Simulation summary

Crystal & Space group & Method & Average Bader charge of Nb [e] & Average Bader charge of Mo [e] & Average Bader charge of In [e] \\
\hline
Nb14MoIn & P4/mmm, tetragonal & r2SCAN & 0.10 & -0.65 & -0.76 \\